Computed values

* Ti5HgPbB8 (P3m1): r²SCAN E$_{f}$ -0.82 eV per atom
* trigonal Hf$_{2}$ThSe$_{6}$ (No. 162): r2SCAN+rVV10 E$_{f}$ -1.63 eV per atom
* triclinic Sr$_{2}$Ca$_{2}$Be$_{3}$SO$_{4}$F$_{12}$ (No. 1): r2SCAN+U, scaled to measurement Mn²⁺ emission energy (r2SCAN+U) 2.41 eV
* rhombohedral HfZnO$_{3}$ (No. 148): r²SCAN donor level depth E$_{C}$ − E$_{D}$ (hydrogenic model) 19.3 meV, donor Bohr radius 18.8 angstrom, static relative permittivity ε$_{r}$ screening a point charge 19.6
* Ni2Se (P4/nmm): revTPSS density 8.58 g/cm^3, DOS at the Fermi level 0.88 per eV per atom
* tetragonal Al$_{4}$NiCs$_{2}$Si$_{2}$ (No. 139): PBEsol shear elastic modulus 17 GPa, Young's modulus 38 GPa
* LiLaPd6B (P4/nmm): r²SCAN shear elastic modulus 38 GPa, Young's modulus 104 GPa
* rhombohedral AlFeO$_{3}$ (No. 148): HSE06 largest site-resolved magnetic moment 3.98 μ_B, saturation magnetization 0.00 T, E(lowest non-FM order) − E(FM) -10 meV per magnetic atom [expt.: AlFeO3 (orthorhombic, Pna21): saturation moment per atom 0.08 μB (powder, approximate, spontaneous magnetization per Fe)]
* rhombohedral ThLaB$_{4}$C$_{2}$ (0001) surface (No. 166): r²SCAN work function Φ 2.47 eV
* hexagonal Ir$_{2}$Ru (No. 194): r²SCAN magnetic moment per atom 0.00 μ_B/atom
* trigonal W$_{2}$TiHfC$_{4}$ (No. 164): r²SCAN density 12.51 g/cm^3, energy relative to competing phases 30 meV atom⁻¹, cohesive energy of the solid 7.77 eV per atom, DOS at the Fermi level 0.05 per eV per atom
* orthorhombic SiTe$_{3}$ (No. 62): r2SCAN+rVV10 magnetic moment per atom 0.00 μ_B/atom